First-principles data

Task: estimate the PBE result for a 2D sheet of ordered W$_{0.5}$Mo$_{0.5}$Se$_2$ (+1% biaxial strain in its plane).
Answer: electron affinity 3.9 eV

Task: estimate the PBE result for a 2D sheet of BiSbS$_3$ (remark: doubtful).
Answer: electron affinity 5.3 eV

Q: What does PBE+D3(BJ) give for a sheet of PbBrI (remark: doubtful)?
A: The electron affinity is 3.8 eV.

Q: What does PBE0@PBE give for a 2D sheet of CdTeMoO$_6$?
A: The electron affinity is 3.9 eV.

Q: What does SCAN give for a 2D sheet of ordered GeS$_{0.5}$Se$_{0.5}$?
A: The electron affinity is 3.2 eV.

Q: What does PBE give for a 2D sheet of AuCuO$_4$Br$_2$?
A: The electron affinity is 5.8 eV.

Q: What does PBE give for a sheet of ZnCdP2S6 (+1% biaxial strain in its plane)?
A: The electron affinity is 4.3 eV.

Task: estimate the revPBE+SOC result for a 2D sheet of ordered W$_{0.5}$Mo$_{0.5}$S$_2$ (-1.5% uniaxial strain in its plane, at right angles to a shortest lattice vector).
Answer: electron affinity 4.0 eV

Q: What does PBEsol give for a 2D sheet of YOBr (on the lattice of SbOBr)?
A: The electron affinity is 2.5 eV.

Task: estimate the LDA result for a 2D sheet of MoTe$_2$ (+1% biaxial strain in its plane).
Answer: electron affinity 4.0 eV

Task: estimate the PBE result for a sheet of Mo2S3Te (-3% biaxial strain in its plane).
Answer: electron affinity 3.8 eV

Q: What does r²SCAN+rVV10 give for a sheet of VOCl (+1% biaxial strain in its plane)?
A: The electron affinity is 5.6 eV.